According to optB86b-vdW, monoclinic Al₅Cu₄Rh (C2/m) has a density of electronic states g(E) within roughly 0.2 eV on either side of the Fermi level of 0.278 states/eV per atom. According to PBEsol, orthorhombic AlAu (Cmcm) has a density of electronic states g(E) within roughly 0.2 eV on either side of the Fermi level of 0.260 states/eV per atom and a mean carrier speed at the Fermi energy of 11.19 10⁵ m/s. According to r²SCAN, tetragonal Cu₂AgI₄ (P4̄2m) has a density of electronic states g(E) within roughly 0.2 eV on either side of the Fermi level of 0.772 states/eV per atom. According to rev-vdW-DF2+U, tetragonal CrCs₂ClBr₅ (I4mm) (under biaxial strain of +2.4% in the (001) plane, other dimensions fixed) has a density of electronic states g(E) within roughly 0.2 eV on either side of the Fermi level of 1.350 states/eV per atom, a spin polarisation near the Fermi level of 16.61 % and a maximum site-projected spin moment of 3.131 μB.